DFT results

With rev-vdW-DF2//r²SCAN+rVV10, we obtain for the reaction O-H* + PH3 → O-PH2* + H2 on methylated amorphous SiO2 (a model of SiOCH), with 2.8 Si-CH3 and 1.4 OH per nm² (1.45 nm² cell) (remark: not checked against measurements; one patch of a glass that a learned potential made; the slab may have a lower form) a reaction energy (from the separated reactants to the adsorbed products) of 0.09 eV, a reaction energy (from the separated reactants to the separated products) of 0.14 eV and a desorption energy of the gaseous product of 0.05 eV.
With HSE06 on r²SCAN geometries, we obtain for an O atom (bonded to 1 In and 2 Ga; 3.36 Å from the defect) at an O vacancy holding one H (charge -1; as H on metal; the missing O was bonded to 1 In and 2 Ga; nearest metals Ga at 1.8 Å, In at 2.1 Å, Ga at 2.7 Å, In at 3.2 Å and Zn at 3.3 Å) in a-InGaZnO (In:Ga:Zn = 2:1:1) (remark: such values missed their lab check; a learned potential made the glass; it may ionize in a larger cell; metals trap two of the electrons, and in HSE06 such forms are almost never as stable as charge +1; includes a lasting rearrangement of the glass) a quadrupole coupling C_Q of ¹⁷O of 5.07 MHz.
With HSE06 on r²SCAN geometries, we obtain for a Ga atom (neighbours O at 1.81, 1.84, 1.89 and 1.95 Å; nearest metal Zn at 2.79 Å; 4.02 Å from the defect) at an O vacancy holding one H (charge 0; as H on metal; the missing O was bonded to 1 Ga and 2 Zn; nearest metals Ga at 1.8 Å, Zn at 1.9 Å, Zn at 2.1 Å, Zn at 3.0 Å and Ga at 3.4 Å) in amorphous Ga-Zn-O with Ga:Zn = 1:2 (remark: not checked against measurements; a learned potential made the glass; this method's Ga and In couplings were 30 to 70% too small in two measured radicals; the isotropic part lacks core polarization; this form is never the stable one in HSE06) an isotropic ⁶⁹Ga hyperfine coupling of -26.6 MHz, a principal ⁶⁹Ga hyperfine value (smallest in size) of -25.3 MHz, a principal ⁶⁹Ga hyperfine value (middle in size) of -26.8 MHz and a principal ⁶⁹Ga hyperfine value (largest in size) of -27.8 MHz.
With r²SCAN, we obtain for an O atom (bonded to 4 In; 3.70 Å from the defect) at interstitial H (charge -1; as a hydroxyl; nearest metals In at 2.7 Å, In at 2.8 Å, In at 2.8 Å, In at 2.8 Å and In at 2.9 Å) in amorphous In-Zn-O with In:Zn = 5:1 (remark: not checked against measurements; a learned potential made the glass; metals trap two of the electrons, and in HSE06 such forms are almost never as stable as charge +1; includes a lasting rearrangement of the glass; without the cell's charged background, about 0.2 eV higher per unit of positive charge; with the core hole its sign may differ) an initial-state O 1s binding-energy shift (relative to its element's mean in the defect-free film) of -0.11 eV and an initial-state O 1s binding-energy shift (relative to the same atom without the defect) of -0.02 eV.
With PBEsol, we obtain for niobium at the Σ5 (001) twist grain boundary in body-centered cubic molybdenum (areal solute density 1/0.99 nm⁻²) (remark: the same calculation in r2SCAN missed its lab check) a segregation energy from a substitutional site in bulk Mo (negative if bound) (most stable site) of -0.11 eV.
With r²SCAN, we obtain for an O atom (bonded to 1 In and 3 Zn; 2.80 Å from the defect) at an O vacancy holding one H (charge +1; as H on metal; the missing O was bonded to 1 In, 1 Ga and 1 Zn; nearest metals In at 1.7 Å, Ga at 2.1 Å, Zn at 2.2 Å, Zn at 2.8 Å and Ga at 3.0 Å) in amorphous InGaZnO<sub>4</sub> generated with a cooling rate of 3 K/ps (remark: such values missed their lab check; a learned potential made the glass) a quadrupole coupling C_Q of ¹⁷O of -2.95 MHz and a field-gradient asymmetry η of 0.50.
With HSE06-D3(BJ)//r²SCAN+rVV10, we obtain for the reaction Ca* + 2 F* + Hacac(g) → Ca vacancy + CaF(acac)(g) + HF(g) at a top Ca atom (originally bonded to 7 F) on (111)-oriented CaF<sub>2</sub> surface (cell area 1.52 nm²) (remark: r2SCAN+rVV10 missed its lab check on which materials etch) an overall reaction energy per atom removed of 5.78 eV.
Calculations on the gas-phase reaction InCl2(OEt) → InCl(OEt) + Cl with a collision-limit estimate on ωB97M-V//PBE0-D3(BJ) (remark: not checked against measurements) yield a log10 of an upper bound on the high-pressure rate constant in s⁻¹ (200 °C) of -23.5, a log10 of an upper bound on the high-pressure rate constant in s⁻¹ (300 °C) of -16.5 and a log10 of an upper bound on the high-pressure rate constant in s⁻¹ (400 °C) of -11.5.
Calculations on the complex between the products Rh(NH<sub>2</sub>NH)F<sub>5</sub> and HF of the gas-phase RhF<sub>6</sub> + N<sub>2</sub>H<sub>4</sub> protolysis (quartet state) with ωB97X-D3(BJ) yield an entropy at 298 K and 1 bar relative to the separated reactants of -119.8 J/(mol K), a total Hirshfeld charge on the first reactant's atoms of -0.48 e and a net spin population on the first reactant's atoms of 2.05.
With HISS, we obtain for Si on Zn's site with added H near the interface of amorphous Al2O3 on amorphous InGaZn4O7 (2.6 Å into the amorphous InGaZn4O7 from interface 1) (remark: one site in one model; shallow levels aren't counted; includes a wider rearrangement of the stack) a stable charge with the Fermi level at the VBM of amorphous InGaZn4O7 of 3 e and a stable charge with the Fermi level at the CBM of amorphous InGaZn4O7 of 1 e.
With r²SCAN+rVV10, we obtain for O-substituted wurtzite Al<sub>0.75</sub>Sc<sub>0.25</sub>N (anion-site fraction 6.25%) with compensating cation vacancies (cation-site fraction 2.08%) ((0001) layer biaxially strained by -3%, one Al<sub>35</sub>Sc<sub>12</sub>N<sub>45</sub>O<sub>3</sub> quasirandom cell, no configurational averaging) (remark: not checked against measurements) a lattice constant a of 3.125 Å and a lattice constant c of 5.135 Å.
Calculations on a single Rh adatom on one-layer MoTe<sub>2</sub> (unreacted with the surface) with PBEsol (remark: the same calculation in r2SCAN+rVV10 missed its lab check) yield a binding energy against the free atom (positive if bound) of 3.93 eV.
With PBEsol ΔSCF on r²SCAN+rVV10 geometries, we obtain for a surface N atom (bonded to 5 Ti, and to Mo of the adsorbate; level with the adsorbate-free surface's top heavy atom) beside intact adsorbed MoF6 on bare TiN (100) substrate (at a coverage of 0.86/nm²) (remark: its lab check passed, but had no case like this) a core-level N 1s binding energy (from the Fermi level, calibrated to one measured line) of 397.51 eV and a core-level N 1s binding-energy shift (relative to the substrate's own line) of 0.08 eV.
Calculations on perovskite (SrTiO<sub>3</sub>)_4 containing 1 Ti-site Al and 1 O-site F (most favorable arrangement found, P4 symmetry, no external stress) with r²SCAN+rVV10 (remark: not checked against measurements) yield a mean bond length of Sr of 2.725 Å, a shortest bond of Sr of 2.631 Å, an effective coordination number of Sr of 11.6, a largest displacement of Sr from its ideal site of 0.13 Å, a mean bond length of Ti of 1.940 Å and a shortest bond of Ti of 1.812 Å.
Calculations on SnI<sub>4</sub>/hydroxylated α-Al<sub>2</sub>O<sub>3</sub>(0001), bridging OH density 15.3 nm⁻² (molecular adsorbate, areal density 0.73 nm⁻²) with r²SCAN+rVV10 yield a shortest hydrogen bond (O-H···I, from the surface's H to the acceptor) of 2.79 Å and a largest change in I-Sn bond length on adsorption of 0.011 Å.
With r²SCAN on r²SCAN+rVV10 geometries, we obtain for a C atom (in C3H8HfN; bonded to 3 H and N) of the adsorbed product of the step O-H* + (O)2Hf(NEtMe)2* → (O)3Hf(NEtMe)* + HNEtMe (earlier: Hf(NEtMe)4 binds at O-H and loses NEtMe as HNEtMe, then the grafted group loses NEtMe as HNEtMe to another O-H) on hydroxylated monoclinic HfO<sub>2</sub>(-111) surface (2.3 terminal OH/nm², 2.3 bridging OH/nm²) (at a coverage of 0.76/nm²) (remark: the product may have lower forms) a Bader charge of C (ground state) of 0.39 e, a Bader charge of C (with the core hole, counting its charge) of -0.73 e and an adsorbate's gain of Bader electrons with the core hole (which overstates the charge transfer) of 0.17.